DFT results

Crystal; Space group; Theory; Calculated direct band gap [eV]
ScAuO2; P6_3/mmc; DFT-PBEsol; 1.922